* Li2TaNbS4 [#187]: DFT-r2SCAN electrons per atom (filled shells, Ta 5d) 4.0, electrons per atom (filled shells, Nb 4d) 4.2, band centre from the valence band top (filled shells, Nb 4d) -3.75 eV, electrons per atom (filled shells, S 3p) 4.7, band centre from the valence band top (filled shells, S 3p) -4.83 eV
* Ta2VTe6 [#12]: r²SCAN+rVV10 electrons per atom (filled shells, Ta 5d) 4.0, band centre from the Fermi level (filled shells, Ta 5d) -2.89 eV, electrons per atom (filled shells, V 3d) 3.9, band centre from the Fermi level (filled shells, V 3d) -1.46 eV, electrons per atom (filled shells, Te 5s) 1.8, band centre from the Fermi level (filled shells, Te 5s) -11.39 eV
* La2NiAg3 [#25]: DFT-r2SCAN electrons per atom (filled shells, Ag 4d) 9.8, band centre from the Fermi level (filled shells, Ag 4d) -5.17 eV
* RbY5Se8 [#12]: r²SCAN+rVV10 electrons per atom (filled shells, Rb 4p) 6.0, band centre from the valence band top (filled shells, Rb 4p) -10.73 eV, electrons per atom (filled shells, Y 4d) 1.8, electrons per atom (filled shells, Se 4p) 4.8, band centre from the valence band top (filled shells, Se 4p) -1.63 eV
* Pd7ZnBi2As2 [C2/m]: DFT-r2SCAN electrons per atom (filled shells, Bi 6p) 3.0, band centre from the Fermi level (filled shells, Bi 6p) -3.07 eV, electrons per atom (filled shells, As 4s) 1.7, band centre from the Fermi level (filled shells, As 4s) -11.38 eV, electrons per atom (filled shells, As 4p) 3.4, band centre from the Fermi level (filled shells, As 4p) -3.77 eV
* Tm4Si2O7S3 [I41/amd]: DFT-r2SCAN electrons per atom (filled shells, Tm 5d) 1.4, band centre from the valence band top (filled shells, Tm 5d) -4.15 eV, electrons per atom (filled shells, Si 3p) 0.9, band centre from the valence band top (filled shells, Si 3p) -6.56 eV, electrons per atom (filled shells, O 2p) 5.0, band centre from the valence band top (filled shells, O 2p) -4.93 eV
* Y4Fe3IrSi4 [#115]: DFT-r2SCAN electrons per atom (filled shells, Si 3p) 3.1, band centre from the Fermi level (filled shells, Si 3p) -3.26 eV
* GdHBrF [#166]: r²SCAN+rVV10 electrons per atom (filled shells, Gd 5d) 1.4, band centre from the valence band top (filled shells, Gd 5d) -2.51 eV, electrons per atom (filled shells, Gd 4f) 7.1, band centre from the valence band top (filled shells, Gd 4f) -3.48 eV, electrons per atom (filled shells, H 1s) 1.2, band centre from the valence band top (filled shells, H 1s) -1.57 eV
* Pd6Sb2Se [#189]: DFT-r2SCAN electrons per atom (filled shells, Pd 4d) 9.3, band centre from the Fermi level (filled shells, Pd 4d) -3.10 eV, electrons per atom (filled shells, Sb 5s) 1.6, band centre from the Fermi level (filled shells, Sb 5s) -10.30 eV, electrons per atom (filled shells, Sb 5p) 3.2, band centre from the Fermi level (filled shells, Sb 5p) -4.63 eV
* TmNiSi2 [#63]: DFT-r2SCAN electrons per atom (filled shells, Tm 5d) 2.3, band centre from the Fermi level (filled shells, Tm 5d) -3.17 eV, electrons per atom (filled shells, Ni 3d) 8.9, band centre from the Fermi level (filled shells, Ni 3d) -2.77 eV, electrons per atom (filled shells, Si 3p) 3.0, band centre from the Fermi level (filled shells, Si 3p) -4.02 eV
* Ti4CrC5 [#166]: DFT-r2SCAN electrons per atom (filled shells, Ti 3d) 2.7, electrons per atom (filled shells, Cr 3d) 4.9, band centre from the Fermi level (filled shells, Cr 3d) -3.01 eV, electrons per atom (filled shells, C 2p) 3.3, band centre from the Fermi level (filled shells, C 2p) -3.42 eV
* CaInNbO5 [#15]: DFT-r2SCAN electrons per atom (filled shells, O 2p) 5.0, band centre from the valence band top (filled shells, O 2p) -2.03 eV
* Ti2FePt2CuAl2 [#115]: DFT-r2SCAN electrons per atom (filled shells, Cu 3d) 9.7, band centre from the Fermi level (filled shells, Cu 3d) -3.52 eV, electrons per atom (filled shells, Al 3p) 2.7, band centre from the Fermi level (filled shells, Al 3p) -3.85 eV
* K2LiNpSe4 [#10]: r²SCAN+rVV10 electrons per atom (filled shells, K 3p) 6.0, band centre from the valence band top (filled shells, K 3p) -13.38 eV, electrons per atom (filled shells, Np 6d) 2.5, electrons per atom (filled shells, Np 5f) 3.9, band centre from the valence band top (filled shells, Np 5f) -1.03 eV, electrons per atom (filled shells, Se 4p) 4.7
* Ca2Pd4ZnSn3 [#115]: DFT-r2SCAN electrons per atom (filled shells, Pd 4d) 9.4, band centre from the Fermi level (filled shells, Pd 4d) -3.34 eV, electrons per atom (filled shells, Zn 3d) 10, band centre from the Fermi level (filled shells, Zn 3d) -7.36 eV, electrons per atom (filled shells, Sn 5s) 1.5, band centre from the Fermi level (filled shells, Sn 5s) -7.70 eV
* Ba2ScInSe5 [#36]: r²SCAN+rVV10 electrons per atom (filled shells, Se 4p) 5.0, band centre from the valence band top (filled shells, Se 4p) -1.71 eV